DFT results

At the PBE+D3(BJ) level, MgZn3O4 (Pm) (Pm order with 42% unlike pairs) (remark: doubtful: it includes the strain energy of another functional's geometry) shows an energy relative to the Pm order with 38% unlike pairs of -0.855 meV/atom.